Compound	Space group	Case	Functional	Remark	Result
reaction step from Zn(C₂H₅)₂F* and MoOF₃* to MoO(C₂H₅)F₃* and Zn(C₂H₅)F* on the Mo(110) facet	-	-	harmonic transition-state theory on r2SCAN+rVV10//rev-vdW-DF2	the same calculation in rev-vdW-DF2 missed its lab check on barriers; a bond is so stretched that an adsorbate may be little more than its pieces; the barrier may be far too high, as the path may not begin at the reactant's lowest pose; only an estimate, as no saddle converged	log10 of the forward rate constant in site⁻¹ s⁻¹ at 200 °C and unit coverages -0.8; log10 of the forward rate constant in site⁻¹ s⁻¹ at 300 °C and unit coverages 1.5; log10 of the forward rate constant in site⁻¹ s⁻¹ at 400 °C and unit coverages 3.2
gas-phase formation of Rh(CH₂CHCH₂)₂(CH₃) and Al(CH₂CHCH₂)(CH₃)₂ from Rh(CH₂CHCH₂)₃ and Al(CH₃)₃ via ligand exchange	-	-	r2SCAN-D4//ωB97X-D3(BJ)	not checked against measurements	ΔH_rxn at 298 K 63.1 kJ mol⁻¹
interstitial hydrogen in amorphous In₂O₃	-	-	HISS	a learned potential made the glass; not checked against measurements; some of its traps are shallow in r2SCAN, and may ionise in a larger cell	sample-to-sample standard deviation of the ε(+1/-1) charge transition level, each charge state at its most stable site 0.19 eV
adsorbate layer of C₂H₅ on Al₃Ta(110) with Al termination	-	A = 1.4 nm²	rev-vdW-DF2	not checked against measurements; the surface itself rearranges; at best metastable in rev-vdW-DF2; may be far too high, as forms that rebuild the surface were set aside	E_form per adsorbate (mean, 9.3 nm⁻², reference states CH₄(g), H₂(g)) 1.86 eV
a-InGaZnO₄ (low density, 4.75 g/cc)	-	O atom (neighbours Zn at 1.97 Å (which has 3 O), Zn at 2.11 Å (3 O), In at 2.15 Å (5 O), In at 2.16 Å (5 O); 2.72 Å from the defect) at an O vacancy holding one H (charge +1; as H on metal; the missing O was bonded to 1 In and 3 Zn; nearest metals Zn at 1.9 Å, In at 1.9 Å, Zn at 2.0 Å, Zn at 3.1 Å and Zn at 3.2 Å)	r2SCAN ΔSCF	not checked against measurements; a learned potential made the glass; without the cell's charged background, about 0.2 eV higher per unit of positive charge	O 1s XPS binding energy shift vs. the mean over O atoms in the defect-free film 0.04 eV
the gas-phase dissociative ionization e⁻ + HOF → OH + F⁺ + 2 e⁻	-	-	r2SCAN-D4//ωB97X-D3(BJ)	not checked against measurements	thermochemical reaction threshold ΔE(0 K) 19.52 eV
N(CH₃)₂ group transfer from adsorbed Al(N(CH₃)₂)F₂ to the Al-terminated RuAl(100) surface leaving adsorbed AlF₂	-	-	harmonic transition-state theory on optB88-vdW//rev-vdW-DF2	the same calculation in rev-vdW-DF2 missed its lab check on barriers	lg(k_fwd/s⁻¹) at 200 °C -0.5; lg(k_fwd/s⁻¹) at 300 °C 1.9; lg(k_fwd/s⁻¹) at 400 °C 3.6; log10 of the reverse rate constant in s⁻¹ at 300 °C, per site at unit coverages 9.8; log10 of the reactive sticking coefficient at 300 °C 0.0
the gas-phase dissociation TaCl2Br3 → TaClBr3 + Cl	-	-	ωB97M-V//ωB97X-D3(BJ)	not checked against measurements	bond strength (BDE, 0 K) 3.42 eV
palladium (Pd)	Fm3̄m	H trapped at a vacancy, H at a site neighboring 3 Pd	RPBE on rescaled r2SCAN geometries	run without spin, though r2SCAN would give the crystal moments	binding energy E_b between the vacancy and the H interstitial (zero-point vibrations omitted, positive if binding is favourable) 0.19 eV; H–vacancy binding energy (relative to interstitial H, positive for attraction, with r2SCAN ZPE correction) 0.07 eV
hydroxyl-covered (0001) face of alpha-Al₂O₃ with 15.3 bridged OH groups/nm²	-	band of the bend of OH bonded to two Al (mixed with the bend of CH bonded to two C and Hf; the 2nd highest in wavenumber of 4 such; 2 modes per cell) at the reacting site after the step O-H* + Hf(MeCp)2Me(OMe) → O-Hf(MeCp)2(OMe)* + CH4, simulation cell of 1.4 nm²	GGA-PBEsol	such values missed their lab check in r2SCAN+rVV10; the product may have lower forms	intensity-weighted average harmonic wavenumber 866 cm⁻¹
bare TiN(100) surface	-	reaction Mo(NtBu)2(NMe2)2 → Mo(NtBu)2(NMe2)* + NMe2* (Mo(NtBu)2(NMe2)2 = bis(tert-butylimido)bis(dimethylamido)molybdenum), 1.78 nm² surface unit cell, gas-phase pressure of 10 Pa	transition-state theory on optB88-vdW//r2SCAN+rVV10	r2SCAN+rVV10 missed its lab check on sticking probabilities; the product can fall back, so it assumes a further step that takes 1 s	log10 of the net rate per site in s⁻¹ at 150 °C, for this reaction in the absence of competing ones -1.6; log10 of the net rate per site in s⁻¹ at 250 °C, for this reaction in the absence of competing ones 0.5; log10 of the net rate per site in s⁻¹ at 350 °C, for this reaction in the absence of competing ones 0.8; log10 of the net rate per site in s⁻¹ at 450 °C, for this reaction in the absence of competing ones 1.0
clean C54-TiSi₂(001) surface	-	reaction [C2H3O2]* + Hf(NMe2)4 → NMe2* + [C2H3O2]Hf(NMe2)3* (Hf(NMe2)4 = tetrakis(dimethylamido)hafnium) at a full inhibitor layer of acetic acid (bound by AcOH → C2H3O2* + H*; 3.2 per nm²), less one molecule per cell,, 1.57 nm² surface unit cell, gas-phase pressure of 10 Pa	transition-state theory on optB88-vdW//r2SCAN+rVV10	not checked against measurements; an unconfirmed saddle; the product can fall back, so it assumes a further step that takes 1 s; the slab has a lower form; with estimated vibrations	log10 of the net rate per site in s⁻¹ at 150 °C, for this reaction in the absence of competing ones -5.0; log10 of the net rate per site in s⁻¹ at 250 °C, for this reaction in the absence of competing ones -7.1; log10 of the net rate per site in s⁻¹ at 350 °C, for this reaction in the absence of competing ones -8.9
niobium trialuminide (NbAl₃)	I4/mmm	O trapped at a vacancy of Nb, O at a site neighboring 4 Al	r²SCAN	-	Bader charge on O -1.86 e; V_Bader(O) 14.1 Å^3
reaction Ru(acac)(CO)* → Ru(acac)* + CO* on Ru(10-15)	-	acac: acetylacetonate	r2SCAN+rVV10//rev-vdW-DF2	the same calculation in rev-vdW-DF2 missed its lab check	activation energy from the adsorbed reactant 0.17 eV
the gas-phase ion-pair formation e⁻ + GaHMe2 → GaHMe⁺ + CH3⁻ + e⁻	-	-	CCSD(T)//ωB97X-D3(BJ)	not checked against measurements	thermochemical reaction threshold ΔE(0 K) 9.64 eV
Ag + I system (two neutral atoms in free space)	-	lowest-energy state found, with respect to the isolated atoms	scalar-relativistic Hartree-Fock	not checked against measurements	interaction energy at a separation of 2.4 Å -1.459 eV
amorphous phase of In-Ga-Zn-O with 1:2:1 cation stoichiometry	-	Ga atom (bonded to 4 O; 3.05 Å from the defect) at interstitial H (charge +1; as a hydroxyl; nearest metals Zn at 2.4 Å, In at 2.6 Å, In at 2.6 Å, Ga at 2.9 Å and Ga at 3.0 Å)	HSE06 on r2SCAN geometries	such values missed their lab check; a learned potential made the glass	quadrupole interaction constant C_Q of the ⁷¹Ga nucleus 13.8 MHz
AlSb	F-43m	P on Al's site, neutral, 1e20 defects/cm³	r2SCAN + T-matrix and Boltzmann transport	this method missed its lab check	lattice thermal conductivity κ_L at 300 K for a boundary mean free path of 20 nm 4.34 W m-1 K-1; lattice thermal conductivity κ_L at 300 K for a boundary mean free path of 100 nm 8.35 W m-1 K-1; lattice thermal conductivity κ_L at 300 K for a boundary mean free path of 1000 nm 13.3 W m-1 K-1
bare Cu(111) slab	-	Ru atom (bonded to 7 C) of intact adsorbed tricarbonyl(1,3-cyclohexadiene)ruthenium, adsorption density 1.14 nm⁻²	PBEsol ΔSCF on r2SCAN+rVV10 geometries	its lab check passed, but had no case like this; its calibration, in a metal, may not carry over; at best metastable, as a reacted form is lower; less sure for a transition metal in a compound	BE(Ru 3d5/2) relative to the Fermi edge with single-line experimental calibration 280.92 eV
amorphous InGaZn₄O₇ capped with amorphous Al₂O₃	-	added Sn atom (bonded to 5 O at 1.97 to 2.12 Å; 2.3 Å into the amorphous InGaZn4O7 from the interface) at Sn on Zn's site with added H (charge +3; 3.3 Å into the amorphous InGaZn4O7 from the interface) in a stack	r2SCAN ΔSCF on HSE06 geometries	atoms' shifts narrowly missed their lab check; one small model of the interface	Sn 3d5/2 binding energy relative to the valence band maximum of amorphous InGaZn₄O₇, calibrated to one measured peak 486.17 eV
Mo-doped ZnO (P63mc, 2.78% of Zn sites substituted, 1.2×10²¹ cm⁻³)	-	neutral impurities periodically arranged on sites of 3m symmetry, undoped crystal's r2SCAN cell dimensions, no spin-orbit interaction	LAK on r2SCAN geometries	not checked against measurements	rigid-band E_F − E_CBM of the pure host at equal electron concentration 1.645 eV; DOS(E_F) of the pristine host under equivalent rigid-band electron doping 3.1e+21 per eV per cm³
Si₀.₅Ge₀.₅(100)-(2×1) with one H on each dimer atom, after exchanging 1.6 H per nm² for Cl	-	reaction H(surface) + 1/2 Cl2(g) → Cl(surface) + 1/2 H2(g), cell area 1.23 nm²	rev-vdW-DF2//r2SCAN+rVV10	r2SCAN+rVV10 missed its lab check on metals; one random arrangement of the alloy	coverage-averaged reaction energy, 0 → this coverage -1.72 eV
Fe + W system (two neutral atoms in free space)	-	lowest-energy state found, with respect to the isolated atoms	scalar-relativistic PBE0	not checked against measurements	interaction energy at a separation of 0.7 Å 685.0 eV; interaction energy at a separation of 0.8 Å 378.2 eV; interaction energy at a separation of 0.9 Å 215.0 eV
Al3 Os2	I4/mmm	Al vacancy defect, Wyckoff position 2a of Al	r2SCAN + defect scattering theory	not checked against measurements; spin-orbit coupling would change it	isotropic average of the dilute-limit defect resistivity per at.% 36.8 μΩ cm per at.%; dilute-limit defect resistivity per at.% for current along a 15.1 μΩ cm per at.%; Δρ_0,c per at.% in the dilute limit 80.1 μΩ cm per at.%